We ran LDA + Kubo-Greenwood on PBEsol geometries on N randomly substituted for Cu in AlCu [C2/m] (Cu-site fraction 12%, overall site fraction 6.0/100, no phonons, direction-averaged) (remark: the lattice partly rebuilt itself on relaxing) and found that its electrical resistivity in the T → 0 limit is 95.6 micro-ohm cm and its ρ_res/c (c = defect concentration) is 16 μΩ cm per % of sites. We ran r²SCAN + Kubo-Greenwood on PBEsol geometries on antisite disorder in CoAl [Pm-3m] (long-range order parameter 0.91, where 1 is ordered and 0 random, begun with parallel moments, atoms at rest, averaged over directions, two spin channels in parallel) (remark: not checked against measurements; spin mixing could raise it; from only two cells; a cell was relaxed with other moments than it ended with; this functional tends to overestimate metals' moments) and found that its electrical resistivity in the T → 0 limit is 108 micro-ohm cm. We ran PBEsol + Kubo-Greenwood on amorphous solid Ta48Ti12N40 (rapidly cooled from the melt, vibrations excluded) (remark: the same calculation in r2SCAN missed its lab check on glasses; one sample is partly crystalline; a learned potential made the glass) and found that its resistivity at 0 K is 218 micro-ohm cm. When amorphous solid Ni48Al12O40 (melt-quenched, ferromagnetic initial moments, static lattice, two-current model) is calculated with LDA + Kubo-Greenwood on PBEsol geometries (remark: the same calculation in PBEsol missed its lab check on glasses; spin mixing could raise it; the true value may be far higher, owing to localization; functionals differ widely on it; its elements have begun to separate, so it may depend on the cell's size; a learned potential made the glass), the resistivity at 0 K is 374 micro-ohm cm. We ran PBEsol + Kubo-Greenwood on amorphous Ti48W12N40 (melt-quenched, atoms at rest) (remark: the same calculation in r2SCAN missed its lab check on glasses; a learned potential made the glass) and found that its resistivity at 0 K is 215 micro-ohm cm. When Ru randomly substituted for Ta in tantalum [Im-3m] (mean over directions with stationary atoms, 6.0 defects for every 100 sites of the host lattice) is calculated with r²SCAN + Kubo-Greenwood on PBEsol geometries, the electrical resistivity in the T → 0 limit is 9.7 micro-ohm cm and the ρ_res/c (c = defect concentration) is 1.6 μΩ cm per % of sites. When amorphous solid Ir60Ta15N25 (rapidly cooled from the melt, vibrations excluded) is calculated with PBEsol + Kubo-Greenwood (remark: the same calculation in r2SCAN missed its lab check on glasses; its elements have begun to separate, so it may depend on the cell's size; a learned potential made the glass), the resistivity at 0 K is 173 micro-ohm cm. When randomly placed interstitial O atoms in TiAl [P4/mmm] (5.9 per 100 lattice sites, atoms at rest, averaged over directions) is calculated with PBEsol + Kubo-Greenwood (remark: not checked against measurements), the electrical resistivity in the T → 0 limit is 62.9 micro-ohm cm and the ρ_res/c (c = defect concentration) is 11 μΩ cm per % of sites. When randomly placed Ni atoms on Al sites in Ni3Al [Pm-3m] (12.0 per 100 lattice sites, or 48% of the Al sites, begun with parallel moments, atoms at rest, averaged over directions, two spin channels in parallel) is calculated with r²SCAN + Kubo-Greenwood on PBEsol geometries (remark: spin mixing could raise it; spin-orbit coupling, which is left out, would probably raise it; any ferromagnetism of this host is weak, and may not be real; this functional tends to overestimate metals' moments), the electrical resistivity in the T → 0 limit is 24.2 micro-ohm cm and the ρ_res/c (c = defect concentration) is 2.0 μΩ cm per % of sites. When Sn randomly substituted for Rh in rhodium [Fm-3m] (mean over directions with stationary atoms, 2.9 defects for every 100 sites of the host lattice) is calculated with LDA + Kubo-Greenwood on PBEsol geometries, the electrical resistivity in the T → 0 limit is 10.3 micro-ohm cm and the ρ_res/c (c = defect concentration) is 3.6 μΩ cm per % of sites. When Pd randomly substituted for Ni in nickel monoaluminide [Pm-3m] (Ni-site fraction 50%, overall site fraction 25.0/100, no phonons, direction-averaged) is calculated with r²SCAN + Kubo-Greenwood on PBEsol geometries, the electrical resistivity in the T → 0 limit is 3.7 micro-ohm cm and the ρ_res/c (c = defect concentration) is 0.15 μΩ cm per % of sites. When amorphous Ti30Si45N25 (melt-quenched, atoms at rest) is calculated with PBEsol + Kubo-Greenwood (remark: the same calculation in r2SCAN missed its lab check on glasses; glasses richer in Si come out far too low; quenched so fast that a real film may be bonded otherwise; a learned potential made the glass), the resistivity at 0 K is 209 micro-ohm cm. When S randomly substituted for N in titanium nitride [Fm-3m] (N-site fraction 6%, overall site fraction 2.9/100, no phonons, direction-averaged) is calculated with PBEsol + Kubo-Greenwood, the electrical resistivity in the T → 0 limit is 19.3 micro-ohm cm and the ρ_res/c (c = defect concentration) is 6.7 μΩ cm per % of sites. We ran PBEsol + Kubo-Greenwood on amorphous solid Ru36W24N40 (rapidly cooled from the melt, vibrations excluded) (remark: the same calculation in r2SCAN missed its lab check on glasses; a learned potential made the glass) and found that its resistivity at 0 K is 216 micro-ohm cm. We ran LDA + Kubo-Greenwood on PBEsol geometries on amorphous solid Ti72Al18N10 (rapidly cooled from the melt, vibrations excluded) (remark: the same calculation in r2SCAN missed its lab check on glasses; one sample is partly crystalline; a learned potential made the glass) and found that its resistivity at 0 K is 179 micro-ohm cm. We ran r²SCAN + Kubo-Greenwood on PBEsol geometries on Ar randomly substituted for Al in copper dialuminide [I4/mcm] (Al-site fraction 4%, overall site fraction 2.9/100, no phonons, direction-averaged) (remark: many defects may have changed form on relaxing) and found that its electrical resistivity in the T → 0 limit is 29.9 micro-ohm cm and its ρ_res/c (c = defect concentration) is 10 μΩ cm per % of sites.